When Ca2GaSbO6 (P21/c) is calculated with hybrid DFT (HSE06), the computed E_gap is 4.37 eV.
When the H_i defect in Rb2PdTe2 (Immm, orthorhombic) is calculated with the study of a defect (r2SCAN+rVV10, against HSE06's band edges), the defect formation energy (DFE) with E_F at the center of the band gap, under defect-favoring growth conditions is 1.74 eV.
We ran r2SCAN+rVV10 on Bi2SbTe3 (P-3m1, trigonal) and found that its net magnetic moment μ is 0.00 Bohr magnetons per atom.
When Ba3ZnO4 (Cmm2) is calculated with hybrid DFT (HSE06), the computed minimum direct band gap is 2.40 eV.